Crystal & Theory & non-dissociative binding energy [eV] & Hydrogen transfer barrier [eV] & Binding energy for dissociative adsorption [eV] & Energy released on dissociation [eV] \\
\hline
CH3SH/Si(100) (Ge–Ge dimer site, strain ε = +1%) & CCSD(T) embedded in MP2 & 0.861 & 0.268 & 2.39 & 1.53 \\